First-principles data

BaSrPb6 (Fm-3m, cubic) | r²SCAN | theoretical band gap: 0.00 eV
PbSnO2 (P4/nmm, tetragonal), freestanding sheet, 1 layer | PBE0@PBE | theoretical band gap: 4.09 eV